[HSE06 + Boltzmann transport with a constant mean free path] Nb₄CoP (P4/mcc, no. 124), after r2SCAN structural relaxation (remark: the same calculation in r2SCAN missed its lab check; the mean Hall coefficient's sign depends on the scattering that is assumed): ordinary weak-field Hall coefficient at 295 K (negative if electron-like) (field along a) = -10.0 ×10⁻¹⁰ m³/C, ordinary weak-field Hall coefficient at 295 K (negative if electron-like) (field along c) = 6.13 ×10⁻¹⁰ m³/C, ordinary weak-field Hall coefficient at 295 K (negative if electron-like) (averaged over directions) = -4.64 ×10⁻¹⁰ m³/C
[G₀W₀@r2SCAN + r2SCAN relaxation energies] C (Fd3̄m, no. 227), Ce on a lattice site (Ce_C) (remark: not converged with the cell's size; less sure for a partly filled d or f shell; an unsure finite-size correction; the host's gap may be too narrow; not checked against measurements): transition level above valence band (+2/+1) = 1.09 eV
[PBEsol on HSE06 geometries] wurtzite AlN (P6₃mc, no. 186), interstitial H complexed with a N vacancy (Hᵢ–V_N), charge +1, spin 1/2, about C1 symmetry, nucleus: Al with 3 N at 1.85 to 1.89 Å, with the most spin (remark: this charge is never the stable one): quadrupole coupling eQVzz/h of ²⁷Al = 14.4 MHz, net spin on the atom (in its Voronoi cell) = 0.224 electrons
[HSE06 (relaxed in HSE06)] a-InGaZnO₄ (cooled at 270 K/ps) with interstitial H, 168-atom model no. 4, E_F = E_CBM, chemical potential from ½H₂ (remark: a learned potential made the glass; not checked against measurements): formation energy at the most stable site (charge +1) = -1.19 eV, formation energy at the most stable site (charge -1, counting only the hydride at -1) = 0.24 eV
[r2SCAN+rVV10] bare Mo(110) surface, C atom (bonded to H and 2 C, and to Mo of the surface; C-C 1.43 to 1.46 Å, C-surface Mo 2.25 Å; one of 2 alike) of intact adsorbed benzotriazole, θ = 0.89 nm⁻²: bond length C-H = 1.08 Å, height above the adsorbate-free surface's top heavy atom = 2.3 Å
[PBEsol ΔSCF on r2SCAN+rVV10 geometries] amorphous SiO₂ with 4.1 OH groups/nm², surface Si atom (bonded to 4 O, and to N of the adsorbate; 1.4 Å below the adsorbate-free surface's top heavy atom) beside intact adsorbed Zr(NMe2)4, θ = 0.69 nm⁻² (remark: its lab check passed, but had no case like this; one small patch, and a learned potential made the glass; the surface is metastable, as it has a lower form; at best metastable, as a reacted form is lower): core-level Si 2p3/2 binding energy (from the vacuum level of the adsorbate-free surface, calibrated to one measured line) = 107.94 eV, core-level Si 2p3/2 binding-energy shift (relative to the substrate's own line) = -0.65 eV
[r2SCAN+rVV10] Gd-doped wurtzite GaN with Gd on 50% of cation sites, stress-free, Ga₂₄Gd₂₄N₄₈ SQS supercell, one configuration (remark: not checked against measurements): static permittivity perpendicular to c (at fixed strain) = 14.12, static permittivity along c (at fixed strain) = 17.38
[r2SCAN+rVV10] glassy Si₃N₄, reaction Si-N + HCl → Si-Cl + H-N of one molecule with one Si-N bond, one representative bond, d(Si–N) = 1.8 Å, forming ∠Si–N–Si = 100° and 135°, attacked Si bound to 4 N, leaving N to 3 Si (remark: a learned potential made the glass; other bonds change too; the molecule splits at another bond first): zero-point correction to the reaction energy (from the free gas and the empty glass) = 0.18 eV
[HSE06 ΔSCF on r2SCAN+rVV10 geometries] hydroxylated monoclinic ZrO2(-111), with 4.5 bridging OH per nm², surface Zr atom (bonded to 6 O, and to O of the adsorbate; 1.3 Å below the adsorbate-free surface's top heavy atom) beside the adsorbed product of the step O-HfCl3* + H2O → O-HfCl2(OH)* + HCl (earlier: HfCl4 binds at O-H and loses Cl as HCl), coverage 0.75 per nm² (remark: its lab check passed, but had no case like this; its calibration, in a metal, may not carry over; the product may have lower forms; less sure for a transition metal in a compound): core-level Zr 3d5/2 binding energy (from the vacuum level of the adsorbate-free surface, calibrated to one measured line) = 186.24 eV
[transition-state theory on r2SCAN+rVV10] pristine Ir(111), reaction aniline → C6H6N* + H* (by C-H scission), in-plane cell area 1.02 nm², pressure of the gas 10 Pa (remark: this method missed its lab check on sticking probabilities; assumes that the H is carried off; with estimated vibrations): log10 of the net rate per site in s⁻¹, ignoring competing reactions (150 °C) = 0.0, log10 of the net rate per site in s⁻¹, ignoring competing reactions (250 °C) = 2.8, log10 of the net rate per site in s⁻¹, ignoring competing reactions (350 °C) = 4.2, log10 of the net rate per site in s⁻¹, ignoring competing reactions (450 °C) = 4.3
[DFT (LDA)] wurtzite AlN with 16.7% Zn and 16.7% Hf on the cation sublattice, fully relaxed, single Al₃₂Zn₈Hf₈N₄₈ SQS, single domain (remark: not checked against measurements): elastic constant C11 = 317 GPa, elastic constant C12 = 148 GPa, elastic constant C13 = 131 GPa, elastic constant C33 = 256 GPa, elastic constant C44 = 91 GPa
[r2SCAN-D4//ωB97X-D3(BJ)] the gas-phase ion-pair formation e⁻ + CHI3 → CHI2⁺ + I⁻ + e⁻ (remark: not checked against measurements): thermochemical threshold energy at 0 K = 6.49 eV